Cu2O(100) with 5.6 bridging OH per nm² (a model of copper's native oxide), reaction HfCl4 → HfCl3* + Cl* at a full inhibitor layer of acetylacetone (enol) (bound by Hacac + OH* → C5H7O2* + H2O; 2.8 per nm²), 1.43 nm² cell by r2SCAN+rVV10 (remark: not checked against measurements; from a constrained structure, not a true saddle; the top may be a constrained point on the way into the layer) -> transition-state energy referenced to the reactants at infinite separation -0.01 eV, ΔE_TS = E_TS(with inhibitor) − E_TS(without inhibitor), best site on each surface 1.22 eV
bare Ru(0001), reaction [C2F3O2]* + Hf(NMe2)4 → NMe2* + [C2F3O2]Hf(NMe2)3* (Hf(NMe2)4 = tetrakis(dimethylamido)hafnium) at a full inhibitor layer of CF3COOH (bound by CF3COOH → C2O2F3* + ½ H2; 6.3 per nm²), less one molecule per cell,, 1.57 nm² cell by rev-vdW-DF2//r2SCAN+rVV10 (remark: not checked against measurements; from a constrained structure, not a true saddle) -> transition-state energy referenced to the reactants at infinite separation 1.30 eV